Calculated properties

crystal; space group; system; theory; remark; result
CuAu-I ordered InGaAs₂; -; Te_As-Be_Ga associate, an ordered alloy, in its lowest form at each charge; r2SCAN meta-GGA; not checked against measurements; "lowest principal elastic dipole moment at charge 0 (positive sign: defect expands the lattice) -1.0 eV; median of the three elastic dipole tensor eigenvalues for the defect with charge 0 (positive when the crystal tends to expand) 0.0 eV; largest principal value of the elastic dipole tensor in charge state 0 (positive for lattice expansion) 0.8 eV"
monoclinic HfO₂; P2₁/c, #14; S_O-Al_Hf associate, in its lowest form at each charge; HSE06 hybrid DFT; not checked against measurements; "minimum principal component of the elastic dipole tensor, charge state -1, Fermi level at the valence band maximum (positive for expansion) 6.2 eV; elastic dipole P_mid (intermediate eigenvalue, positive for outward expansion of the crystal), charge -1, EF = VBM 12.7 eV; largest principal value of the elastic dipole tensor in charge state -1 with the Fermi level at the VBM (positive for lattice expansion) 19.3 eV"
α-GaN; -; V_Ga-Fe_Ga associate, in its lowest form at each charge; r2SCAN meta-GGA; "the spin is unsure; not checked against measurements"; "minimum principal component of the elastic dipole tensor, charge state -1, Fermi level at the valence band maximum (positive for expansion) 0.5 eV; elastic dipole P_mid (intermediate eigenvalue, positive for outward expansion of the crystal), charge -1, EF = VBM 1.5 eV; largest principal value of the elastic dipole tensor in charge state -1 with the Fermi level at the VBM (positive for lattice expansion) 5.1 eV"
rhombohedral LaAlO3; R-3c; S on O's site next to a vacancy of O, in the lowest form on its migration path; r2SCAN meta-GGA; "rough, as the host's stress is far from linear; a rival form or path lies close; not checked against measurements"; "minimum principal component of the elastic dipole tensor, charge state +2, Fermi level at the valence band maximum (positive for expansion) 14.2 eV; elastic dipole P_mid (intermediate eigenvalue, positive for outward expansion of the crystal), charge +2, EF = VBM 20.6 eV; largest principal value of the elastic dipole tensor in charge state +2 with the Fermi level at the VBM (positive for lattice expansion) 27.4 eV"
m-ZrO₂; -; Ta_Zr-Cl_O associate, in its lowest form at each charge; r2SCAN meta-GGA; "the supercell may bias an open shell's anisotropy; not checked against measurements"; "minimum principal component of the elastic dipole tensor, charge state +1, Fermi level at the valence band maximum (positive for expansion) -4.5 eV; elastic dipole P_mid (intermediate eigenvalue, positive for outward expansion of the crystal), charge +1, EF = VBM 0.5 eV; largest principal value of the elastic dipole tensor in charge state +1 with the Fermi level at the VBM (positive for lattice expansion) 16.3 eV"
hafnium zirconium oxide HfZrO₄; Pc, #7; Ta_Hf-Al_Zr associate, an ordered alloy, in its lowest form at each charge; r2SCAN meta-GGA; not checked against measurements; "lowest principal elastic dipole moment at charge 0 (positive sign: defect expands the lattice) -16.0 eV; median of the three elastic dipole tensor eigenvalues for the defect with charge 0 (positive when the crystal tends to expand) -10.6 eV; largest principal value of the elastic dipole tensor in charge state 0 (positive for lattice expansion) 0.3 eV"
c-Si; -; Niᵢ-Ga_Si associate, in its lowest form at each charge; r2SCAN meta-GGA; -; "minimum principal component of the elastic dipole tensor, charge state -1, Fermi level at the valence band maximum (positive for expansion) 3.1 eV; elastic dipole P_mid (intermediate eigenvalue, positive for outward expansion of the crystal), charge -1, EF = VBM 3.1 eV; largest principal value of the elastic dipole tensor in charge state -1 with the Fermi level at the VBM (positive for lattice expansion) 4.6 eV"
zinc-blende GaAs; F4̄3m, #216; B_Ga-As_Ga associate, in its lowest form at each charge; DD-r2SCAN; -; "minimum principal component of the elastic dipole tensor, charge state +2, Fermi level at the valence band maximum (positive for expansion) -6.8 eV; elastic dipole P_mid (intermediate eigenvalue, positive for outward expansion of the crystal), charge +2, EF = VBM -6.7 eV; largest principal value of the elastic dipole tensor in charge state +2 with the Fermi level at the VBM (positive for lattice expansion) -6.2 eV"
zircon-type HfSiO₄; -; Sbᵢ defect, in the lowest form on its migration path; HSE06 hybrid DFT; "a rival form or path lies close; not checked against measurements"; "minimum principal component of the elastic dipole tensor, charge state +3, Fermi level at the valence band maximum (positive for expansion) 23.4 eV; elastic dipole P_mid (intermediate eigenvalue, positive for outward expansion of the crystal), charge +3, EF = VBM 34.5 eV; largest principal value of the elastic dipole tensor in charge state +3 with the Fermi level at the VBM (positive for lattice expansion) 44.1 eV"
cassiterite (SnO₂); -; V_O-Sb_Sn associate, in its lowest form at each charge; DD-r2SCAN; "the pair may not be bound; not checked against measurements"; "minimum principal component of the elastic dipole tensor, charge state +3, Fermi level at the valence band maximum (positive for expansion) -7.3 eV; elastic dipole P_mid (intermediate eigenvalue, positive for outward expansion of the crystal), charge +3, EF = VBM 4.4 eV; largest principal value of the elastic dipole tensor in charge state +3 with the Fermi level at the VBM (positive for lattice expansion) 6.7 eV"
quartz (SiO₂); P3₂21, #154; V_Si-Zr_Si associate, in its lowest form at each charge; HSE06 hybrid DFT; not checked against measurements; "lowest principal elastic dipole moment at charge 0 (positive sign: defect expands the lattice) -5.9 eV; median of the three elastic dipole tensor eigenvalues for the defect with charge 0 (positive when the crystal tends to expand) 2.2 eV; largest principal value of the elastic dipole tensor in charge state 0 (positive for lattice expansion) 4.7 eV"
alpha-Al₂O₃; R3̄c, #167; Zr_Al-La_Al associate, in its lowest form at each charge; HSE06 hybrid DFT; "the supercell may bias an open shell's anisotropy; not checked against measurements"; "lowest principal elastic dipole moment at charge 0 (positive sign: defect expands the lattice) 33.0 eV; median of the three elastic dipole tensor eigenvalues for the defect with charge 0 (positive when the crystal tends to expand) 58.2 eV; largest principal value of the elastic dipole tensor in charge state 0 (positive for lattice expansion) 58.2 eV"
2H-AlN; -; Zn_Al-Li_Al associate, in its lowest form at each charge; HSE06 hybrid DFT; "the pair may not be bound; not checked against measurements"; "minimum principal component of the elastic dipole tensor, charge state -2, Fermi level at the valence band maximum (positive for expansion) -4.1 eV; elastic dipole P_mid (intermediate eigenvalue, positive for outward expansion of the crystal), charge -2, EF = VBM 19.7 eV; largest principal value of the elastic dipole tensor in charge state -2 with the Fermi level at the VBM (positive for lattice expansion) 19.9 eV"
cubic BAs; -; V_B-Si_B associate, in its lowest form at each charge; r2SCAN meta-GGA; "the spin is unsure; not checked against measurements"; "lowest principal elastic dipole moment at charge 0 (positive sign: defect expands the lattice) 6.6 eV; median of the three elastic dipole tensor eigenvalues for the defect with charge 0 (positive when the crystal tends to expand) 7.8 eV; largest principal value of the elastic dipole tensor in charge state 0 (positive for lattice expansion) 16.0 eV"
beta-Si₃N₄; -; C_Si-C_N associate, in its lowest form at each charge; HSE06 hybrid DFT; not checked against measurements; "minimum principal component of the elastic dipole tensor, charge state -3, Fermi level at the valence band maximum (positive for expansion) -2.1 eV; elastic dipole P_mid (intermediate eigenvalue, positive for outward expansion of the crystal), charge -3, EF = VBM 11.4 eV; largest principal value of the elastic dipole tensor in charge state -3 with the Fermi level at the VBM (positive for lattice expansion) 14.5 eV"
theta-TaN; -; complex formed by a Ta vacancy and a vanadium dopant on a Ta site, in the lowest form on its migration path; r2SCAN meta-GGA; not checked against measurements; "lowest eigenvalue of the elastic dipole tensor (positive for lattice expansion) -31.7 eV; intermediate eigenvalue of the elastic dipole tensor (positive for lattice expansion) -10.2 eV; maximum eigenvalue of the elastic dipole tensor Pij (positive = expansive) -7.0 eV"
beta-Ga₂O₃; C2/m, #12; V_Ga-Zr_Ga associate, in its lowest form at each charge; HSE06 hybrid DFT; not checked against measurements; "minimum principal component of the elastic dipole tensor, charge state -2, Fermi level at the valence band maximum (positive for expansion) 2.8 eV; elastic dipole P_mid (intermediate eigenvalue, positive for outward expansion of the crystal), charge -2, EF = VBM 10.1 eV; largest principal value of the elastic dipole tensor in charge state -2 with the Fermi level at the VBM (positive for lattice expansion) 18.9 eV"
rock-salt MgO; -; Li_Mg-Ga_Mg associate, in its lowest form at each charge; HSEsol; "the supercell may bias an open shell's anisotropy; not checked against measurements"; "minimum principal component of the elastic dipole tensor, charge state +1, Fermi level at the valence band maximum (positive for expansion) -2.0 eV; elastic dipole P_mid (intermediate eigenvalue, positive for outward expansion of the crystal), charge +1, EF = VBM -1.5 eV; largest principal value of the elastic dipole tensor in charge state +1 with the Fermi level at the VBM (positive for lattice expansion) 0.4 eV"
4H-SiC; -; Ti_Si-Be_Si associate, in its lowest form at each charge; DD-r2SCAN; not checked against measurements; "minimum principal component of the elastic dipole tensor, charge state -2, Fermi level at the valence band maximum (positive for expansion) 4.8 eV; elastic dipole P_mid (intermediate eigenvalue, positive for outward expansion of the crystal), charge -2, EF = VBM 7.6 eV; largest principal value of the elastic dipole tensor in charge state -2 with the Fermi level at the VBM (positive for lattice expansion) 7.7 eV"
A-La₂O₃; -; Brᵢ defect, in the lowest form on its migration path; HSE06 hybrid DFT; not checked against measurements; "minimum principal component of the elastic dipole tensor, charge state -1, Fermi level at the valence band maximum (positive for expansion) 27.3 eV; elastic dipole P_mid (intermediate eigenvalue, positive for outward expansion of the crystal), charge -1, EF = VBM 29.9 eV; largest principal value of the elastic dipole tensor in charge state -1 with the Fermi level at the VBM (positive for lattice expansion) 35.8 eV"
sinoite (Si₂N₂O); -; V_O-C_N associate, in its lowest form at each charge; HSE06 hybrid DFT; not checked against measurements; "minimum principal component of the elastic dipole tensor, charge state -1, Fermi level at the valence band maximum (positive for expansion) -12.5 eV; elastic dipole P_mid (intermediate eigenvalue, positive for outward expansion of the crystal), charge -1, EF = VBM 1.0 eV; largest principal value of the elastic dipole tensor in charge state -1 with the Fermi level at the VBM (positive for lattice expansion) 5.0 eV"
diamond-cubic Ge; -; V_Ge-S_Ge associate, in its lowest form at each charge; DD-r2SCAN; -; "minimum principal component of the elastic dipole tensor, charge state +1, Fermi level at the valence band maximum (positive for expansion) -17.1 eV; elastic dipole P_mid (intermediate eigenvalue, positive for outward expansion of the crystal), charge +1, EF = VBM -6.7 eV; largest principal value of the elastic dipole tensor in charge state +1 with the Fermi level at the VBM (positive for lattice expansion) 4.2 eV"
wurtzite BeO; P63mc; F on O's site next to F on O's site, in its lowest form at each charge; r2SCAN meta-GGA; not checked against measurements; "minimum principal component of the elastic dipole tensor, charge state -2, Fermi level at the valence band maximum (positive for expansion) 15.8 eV; elastic dipole P_mid (intermediate eigenvalue, positive for outward expansion of the crystal), charge -2, EF = VBM 17.3 eV; largest principal value of the elastic dipole tensor in charge state -2 with the Fermi level at the VBM (positive for lattice expansion) 42.2 eV"
bixbyite Sc₂O₃; -; V_Sc-In_Sc associate, in the lowest form on its migration path; HSE06 hybrid DFT; "a rival form or path lies close; not checked against measurements"; "minimum principal component of the elastic dipole tensor, charge state -3, Fermi level at the valence band maximum (positive for expansion) 12.0 eV; elastic dipole P_mid (intermediate eigenvalue, positive for outward expansion of the crystal), charge -3, EF = VBM 14.0 eV; largest principal value of the elastic dipole tensor in charge state -3 with the Fermi level at the VBM (positive for lattice expansion) 20.8 eV"
cubic ZnS; -; Bᵢ defect, in the lowest form on its migration path; HSE06 hybrid DFT; "a rival form or path lies close; not checked against measurements"; "minimum principal component of the elastic dipole tensor, charge state +3, Fermi level at the valence band maximum (positive for expansion) 18.7 eV; elastic dipole P_mid (intermediate eigenvalue, positive for outward expansion of the crystal), charge +3, EF = VBM 18.7 eV; largest principal value of the elastic dipole tensor in charge state +3 with the Fermi level at the VBM (positive for lattice expansion) 20.8 eV"
bixbyite In2O3; Ia-3; N on O's site next to Zn on In's site, in its lowest form at each charge; HSE06 hybrid DFT; not checked against measurements; "minimum principal component of the elastic dipole tensor, charge state +4, Fermi level at the valence band maximum (positive for expansion) 14.7 eV; elastic dipole P_mid (intermediate eigenvalue, positive for outward expansion of the crystal), charge +4, EF = VBM 18.1 eV; largest principal value of the elastic dipole tensor in charge state +4 with the Fermi level at the VBM (positive for lattice expansion) 21.8 eV"
zinc-blende AlAs; -; Si_Al-C_As associate, in its lowest form at each charge; HSE06 hybrid DFT; not checked against measurements; "lowest principal elastic dipole moment at charge 0 (positive sign: defect expands the lattice) -17.8 eV; median of the three elastic dipole tensor eigenvalues for the defect with charge 0 (positive when the crystal tends to expand) -16.3 eV; largest principal value of the elastic dipole tensor in charge state 0 (positive for lattice expansion) -16.3 eV"
zinc-blende GaP; F4̄3m, #216; Si_Ga-Si_Ga associate, in its lowest form at each charge; r2SCAN meta-GGA; "the pair may not be bound; not checked against measurements"; "minimum principal component of the elastic dipole tensor, charge state +2, Fermi level at the valence band maximum (positive for expansion) -2.5 eV; elastic dipole P_mid (intermediate eigenvalue, positive for outward expansion of the crystal), charge +2, EF = VBM -2.3 eV; largest principal value of the elastic dipole tensor in charge state +2 with the Fermi level at the VBM (positive for lattice expansion) -2.1 eV"
diamond (C); -; V_C-Sn_C associate, in its lowest form at each charge; HSE06 hybrid DFT; -; "lowest principal elastic dipole moment at charge 0 (positive sign: defect expands the lattice) 2.2 eV; median of the three elastic dipole tensor eigenvalues for the defect with charge 0 (positive when the crystal tends to expand) 44.2 eV; largest principal value of the elastic dipole tensor in charge state 0 (positive for lattice expansion) 44.2 eV"
cubic CaF₂; -; Fᵢ-O_F associate, in its lowest form at each charge; r2SCAN meta-GGA; "the spin is unsure; not checked against measurements"; "lowest principal elastic dipole moment at charge 0 (positive sign: defect expands the lattice) 3.0 eV; median of the three elastic dipole tensor eigenvalues for the defect with charge 0 (positive when the crystal tends to expand) 5.7 eV; largest principal value of the elastic dipole tensor in charge state 0 (positive for lattice expansion) 5.7 eV"